Relaxed structures from a DFT study of Cd in place of Zn at the 180° domain wall on (21-30) in wurtzite ZnO

They can include metastable forms and reference structures, such as a clean host or a free molecule. Learned potentials proposed many of the starting structures, and made any amorphous part.

The defect with the wall at one place (CdO108Zn107), relaxed in r2SCAN+rVV10:
216
Lattice="10.3901 0 0 0 8.5351 0 -0.0003 3.0373 28.6637" pbc="T T T"
O 2.868 0.242 0.39
O 8.061 0.242 0.389
Zn 4.895 0.258 0.402
Zn 10.089 0.258 0.4
Zn 2.297 2.049 0.759
Zn 7.491 2.048 0.758
O 0.269 2.067 0.752
O 5.464 2.068 0.754
O 2.864 5.737 1.461
Zn 4.888 5.744 1.477
O 8.057 5.736 1.459
Zn 10.082 5.745 1.473
O 0.288 7.566 1.792
Zn 2.261 7.557 1.782
O 5.483 7.566 1.797
Zn 7.455 7.557 1.781
O 2.882 2.686 2.502
Zn 4.853 2.688 2.497
O 8.077 2.686 2.501
Zn 10.047 2.688 2.492
O 0.286 4.511 2.848
Zn 2.257 4.513 2.845
Zn 7.45 4.512 2.844
O 5.48 4.511 2.857
O 2.878 8.173 3.549
O 8.072 8.173 3.549
Zn 4.846 8.178 3.556
Zn 10.041 8.178 3.551
O 0.281 1.466 3.899
Zn 2.251 1.462 3.906
O 5.475 1.468 3.907
Zn 7.445 1.462 3.905
O 2.878 5.124 4.607
Zn 4.846 5.126 4.614
O 8.071 5.123 4.607
Zn 10.04 5.128 4.601
O 0.279 6.953 4.949
Zn 2.252 6.952 4.953
O 5.474 6.954 4.957
Zn 7.446 6.952 4.953
O 2.877 2.073 5.663
Zn 4.847 2.074 5.665
O 8.071 2.074 5.663
Zn 10.042 2.073 5.655
O 0.281 3.9 5.991
Zn 2.251 3.902 6.008
O 5.473 3.902 6.013
Zn 7.442 3.902 6.007
O 2.876 7.562 6.713
Zn 4.846 7.563 6.717
O 8.07 7.561 6.715
Zn 10.042 7.563 6.707
O 0.28 0.852 7.057
Zn 2.251 0.854 7.07
O 5.473 0.855 7.072
Zn 7.444 0.853 7.068
Zn 10.036 4.517 7.738
O 2.877 4.514 7.765
Zn 4.846 4.513 7.77
O 8.066 4.515 7.766
O 0.278 6.336 8.106
Zn 2.251 6.34 8.118
O 5.47 6.342 8.123
Zn 7.44 6.341 8.12
O 2.873 1.465 8.83
Zn 4.844 1.465 8.832
O 8.071 1.462 8.828
Zn 10.045 1.463 8.816
O 0.276 3.296 9.13
Zn 2.245 3.296 9.17
O 5.474 3.293 9.175
Zn 7.444 3.292 9.169
O 2.872 6.949 9.878
O 8.066 6.945 9.882
Zn 10.037 6.936 9.861
Zn 4.842 6.952 9.882
O 0.276 8.756 10.201
Zn 2.246 8.777 10.235
O 5.472 8.778 10.236
Zn 7.442 8.774 10.229
O 2.879 3.921 10.919
Zn 4.845 3.917 10.926
O 8.062 3.901 10.935
Zn 10.035 3.918 10.878
O 0.264 5.737 11.292
Zn 2.24 5.738 11.292
O 5.476 5.739 11.293
Zn 7.446 5.732 11.296
O 2.88 9.371 11.996
Zn 4.846 9.375 12
O 8.059 9.39 11.993
Zn 10.033 9.373 11.952
O 0.338 2.641 12.169
Zn 2.292 2.679 12.317
O 5.42 2.686 12.341
Zn 7.389 2.675 12.313
O 2.875 6.355 13.041
Zn 4.841 6.357 13.044
Zn 10.036 6.392 13.04
O 8.064 6.336 13.061
O 0.262 8.218 13.409
Zn 2.232 8.175 13.412
O 5.479 8.175 13.418
Zn 7.447 8.171 13.407
O 2.84 3.294 14.112
Zn 4.835 3.295 14.12
O 7.878 3.286 14.107
Cd 10.052 3.293 14.112
O 5.427 5.136 14.469
Zn 7.398 5.144 14.48
Zn 2.298 5.153 14.484
O 0.341 5.303 14.501
Zn 10.045 8.739 15.212
O 2.88 8.752 15.178
Zn 4.848 8.763 15.19
O 8.069 8.769 15.177
Zn 7.413 2.034 15.509
Zn 2.331 2.051 15.534
O 5.387 2.068 15.532
O 0.324 1.961 15.645
O 2.873 5.748 16.246
O 8.051 5.723 16.223
Zn 4.894 5.765 16.233
Zn 10.083 5.763 16.261
Zn 7.499 7.541 16.585
O 0.254 7.562 16.64
Zn 2.278 7.553 16.591
O 5.474 7.569 16.594
Zn 0.344 2.677 17.448
O 2.374 2.684 17.397
Zn 5.47 2.688 17.393
O 7.503 2.656 17.369
O 4.945 4.511 17.741
Zn 8.085 4.46 17.732
O 10.117 4.484 17.745
Zn 2.916 4.498 17.753
O 7.54 8.162 18.444
Zn 0.312 8.186 18.491
O 2.338 8.173 18.455
Zn 5.513 8.173 18.462
Zn 2.948 9.986 18.792
O 4.919 9.993 18.797
Zn 8.13 9.989 18.768
O 10.101 9.999 18.829
Zn 0.343 5.12 19.484
O 2.315 5.123 19.495
Zn 5.55 5.123 19.487
O 7.52 5.112 19.481
Zn 2.945 6.949 19.839
O 4.917 6.945 19.847
Zn 8.141 6.94 19.834
O 10.111 6.94 19.86
O 7.519 10.604 20.542
Zn 0.355 10.613 20.578
O 2.324 10.608 20.554
Zn 5.551 10.611 20.554
Zn 2.95 3.9 20.895
O 4.92 3.903 20.894
Zn 8.147 3.894 20.891
O 10.116 3.905 20.902
Zn 0.355 7.556 21.614
O 2.325 7.556 21.604
Zn 5.549 7.558 21.605
O 7.518 7.552 21.598
Zn 8.143 9.381 21.945
Zn 2.95 9.384 21.954
O 4.922 9.386 21.953
O 10.114 9.38 21.966
O 7.518 4.508 22.648
Zn 0.354 4.512 22.659
O 2.324 4.51 22.654
Zn 5.548 4.509 22.652
Zn 2.951 6.336 23.007
O 4.922 6.336 23.007
Zn 8.144 6.334 23.003
O 10.114 6.335 23.014
Zn 0.351 9.994 23.723
O 2.323 9.993 23.714
Zn 5.547 9.994 23.715
O 7.518 9.992 23.708
Zn 8.146 3.285 24.048
Zn 2.952 3.286 24.052
O 4.921 3.289 24.056
O 10.115 3.289 24.058
Zn 0.353 6.949 24.768
O 2.323 6.943 24.765
Zn 5.548 6.948 24.763
O 7.517 6.942 24.762
Zn 2.952 8.768 25.113
O 4.921 8.773 25.117
Zn 8.145 8.768 25.109
O 10.114 8.771 25.122
Zn 0.347 3.898 25.82
O 2.318 3.9 25.809
Zn 5.542 3.898 25.819
O 7.513 3.899 25.806
Zn 2.946 5.722 26.173
O 4.916 5.724 26.166
Zn 8.14 5.721 26.171
O 10.11 5.723 26.168
Zn 0.343 9.39 26.887
O 2.316 9.38 26.872
Zn 5.537 9.389 26.885
O 7.51 9.38 26.869
Zn 2.91 11.203 27.189
O 4.936 11.21 27.205
Zn 8.104 11.203 27.187
O 10.129 11.21 27.205
O 2.335 6.343 27.915
O 7.529 6.341 27.913
Zn 0.307 6.362 27.91
Zn 5.501 6.361 27.91
Zn 2.904 8.153 28.265
O 4.932 8.169 28.276
Zn 8.097 8.152 28.262
O 10.124 8.167 28.274

The defect with the wall at one place (CdO108Zn107), relaxed in r2SCAN+rVV10:
216
Lattice="10.3901 0 0 0 8.5351 0 -0.0003 3.0373 28.6637" pbc="T T T"
O 2.867 0.243 0.39
O 8.06 0.243 0.39
Zn 4.894 0.258 0.402
Zn 10.088 0.259 0.402
Zn 2.296 2.05 0.756
Zn 7.49 2.05 0.756
O 0.269 2.068 0.75
O 5.463 2.069 0.752
O 2.863 5.737 1.46
Zn 4.888 5.744 1.477
O 8.057 5.737 1.46
Zn 10.082 5.745 1.474
O 0.288 7.566 1.794
Zn 2.261 7.558 1.782
O 5.482 7.567 1.797
Zn 7.455 7.558 1.782
O 2.882 2.686 2.5
Zn 4.852 2.689 2.495
O 8.077 2.687 2.5
Zn 10.047 2.689 2.491
O 0.286 4.511 2.849
Zn 2.257 4.513 2.845
Zn 7.45 4.513 2.845
O 5.48 4.511 2.857
O 2.878 8.174 3.549
O 8.072 8.174 3.55
Zn 4.847 8.178 3.557
Zn 10.042 8.178 3.552
O 0.282 1.467 3.898
Zn 2.251 1.463 3.904
O 5.476 1.468 3.905
Zn 7.446 1.463 3.904
O 2.878 5.124 4.607
Zn 4.847 5.126 4.614
O 8.072 5.124 4.608
Zn 10.041 5.128 4.603
O 0.28 6.953 4.95
Zn 2.253 6.953 4.953
O 5.475 6.954 4.957
Zn 7.447 6.953 4.954
O 2.878 2.074 5.661
Zn 4.849 2.075 5.663
O 8.072 2.075 5.662
Zn 10.043 2.074 5.654
O 0.282 3.901 5.993
Zn 2.253 3.903 6.009
O 5.474 3.903 6.014
Zn 7.444 3.902 6.009
O 2.877 7.562 6.714
Zn 4.848 7.563 6.717
O 8.072 7.561 6.716
Zn 10.044 7.563 6.709
O 0.281 0.853 7.055
Zn 2.252 0.855 7.067
O 5.475 0.855 7.07
Zn 7.446 0.855 7.067
Zn 10.038 4.517 7.741
O 2.879 4.514 7.765
Zn 4.848 4.514 7.771
O 8.068 4.515 7.768
O 0.281 6.336 8.107
Zn 2.253 6.34 8.119
O 5.472 6.342 8.124
Zn 7.442 6.342 8.121
O 2.876 1.467 8.827
Zn 4.847 1.466 8.829
O 8.074 1.465 8.826
Zn 10.047 1.465 8.814
O 0.278 3.297 9.134
Zn 2.248 3.296 9.172
O 5.477 3.294 9.176
Zn 7.447 3.293 9.173
O 2.875 6.948 9.879
O 8.069 6.946 9.883
Zn 10.04 6.936 9.864
Zn 4.845 6.95 9.883
O 0.279 8.757 10.197
Zn 2.249 8.777 10.229
O 5.475 8.778 10.231
Zn 7.445 8.775 10.226
O 2.883 3.921 10.921
Zn 4.849 3.918 10.928
O 8.065 3.902 10.94
Zn 10.038 3.918 10.883
O 0.267 5.738 11.296
Zn 2.243 5.737 11.293
O 5.479 5.74 11.296
Zn 7.45 5.734 11.3
Zn 10.036 9.373 11.946
O 2.884 9.372 11.989
Zn 4.849 9.376 11.993
O 8.063 9.394 11.989
O 0.342 2.641 12.175
Zn 2.298 2.679 12.322
O 5.425 2.684 12.342
Zn 7.395 2.677 12.324
O 2.878 6.355 13.044
Zn 10.042 6.388 13.05
O 8.067 6.341 13.065
Zn 4.846 6.353 13.052
O 0.267 8.221 13.405
Zn 2.237 8.178 13.404
O 5.484 8.176 13.409
Zn 7.452 8.18 13.405
O 2.843 3.288 14.118
Zn 4.838 3.292 14.118
O 7.882 3.285 14.117
Cd 10.055 3.286 14.117
Zn 2.295 5.148 14.477
O 5.423 5.134 14.477
Zn 7.393 5.143 14.471
O 0.339 5.298 14.509
Zn 10.048 8.737 15.204
O 2.884 8.754 15.168
Zn 4.852 8.759 15.177
O 8.073 8.779 15.173
O 5.431 2.064 15.538
Zn 7.403 2.05 15.56
Zn 2.303 2.051 15.562
O 0.349 1.96 15.677
O 8.07 5.718 16.229
O 2.888 5.731 16.259
Zn 4.856 5.737 16.266
Zn 10.045 5.746 16.286
Zn 7.488 7.547 16.562
O 0.255 7.554 16.623
Zn 2.275 7.552 16.57
O 5.465 7.557 16.576
O 2.877 2.697 17.306
Zn 4.896 2.71 17.295
O 8.055 2.673 17.287
Zn 10.091 2.687 17.342
Zn 2.287 4.501 17.641
O 5.474 4.515 17.65
Zn 7.499 4.491 17.634
O 0.256 4.507 17.662
O 2.336 8.169 18.436
Zn 5.497 8.173 18.438
O 7.525 8.153 18.428
Zn 0.307 8.188 18.468
Zn 2.908 9.973 18.81
O 4.938 9.984 18.801
Zn 8.079 9.962 18.81
O 10.102 9.979 18.851
Zn 0.309 5.128 19.527
O 2.332 5.123 19.503
Zn 5.513 5.126 19.515
O 7.538 5.115 19.496
Zn 2.938 6.942 19.824
O 4.912 6.948 19.837
Zn 8.134 6.938 19.824
O 10.106 6.948 19.852
Zn 5.536 10.607 20.547
Zn 0.348 10.61 20.572
O 2.318 10.607 20.554
O 7.505 10.605 20.555
Zn 2.942 3.902 20.888
O 4.913 3.899 20.898
Zn 8.137 3.895 20.889
O 10.108 3.899 20.91
Zn 0.351 7.562 21.608
O 2.321 7.558 21.594
Zn 5.545 7.562 21.597
O 7.514 7.556 21.591
Zn 2.947 9.381 21.957
O 4.916 9.385 21.956
Zn 8.141 9.38 21.955
O 10.111 9.383 21.972
Zn 0.352 4.512 22.666
O 2.321 4.508 22.654
Zn 5.545 4.509 22.657
O 7.515 4.507 22.652
Zn 2.947 6.337 22.997
O 4.918 6.338 22.999
Zn 8.14 6.336 22.996
O 10.111 6.337 23.007
Zn 0.349 9.995 23.726
O 2.321 9.994 23.715
Zn 5.543 9.994 23.715
O 7.514 9.993 23.713
Zn 2.949 3.287 24.052
O 4.918 3.289 24.057
Zn 8.143 3.286 24.051
O 10.112 3.289 24.062
Zn 0.35 6.949 24.763
O 2.32 6.943 24.758
Zn 5.545 6.948 24.757
O 7.515 6.942 24.757
Zn 2.949 8.766 25.112
O 4.918 8.771 25.117
Zn 8.143 8.766 25.111
O 10.112 8.771 25.124
Zn 0.345 3.9 25.824
O 2.316 3.9 25.81
Zn 5.54 3.899 25.82
O 7.511 3.9 25.809
Zn 2.944 5.723 26.169
O 4.914 5.726 26.162
Zn 8.138 5.723 26.168
O 10.108 5.725 26.165
Zn 0.341 9.389 26.888
O 2.314 9.38 26.871
Zn 5.536 9.389 26.884
O 7.508 9.38 26.871
Zn 2.909 11.203 27.189
O 4.934 11.21 27.205
Zn 8.103 11.203 27.189
O 10.128 11.209 27.206
O 2.334 6.343 27.912
O 7.527 6.343 27.911
Zn 0.306 6.362 27.908
Zn 5.499 6.362 27.907
Zn 2.903 8.153 28.265
O 4.931 8.168 28.276
Zn 8.095 8.152 28.264
O 10.123 8.167 28.275
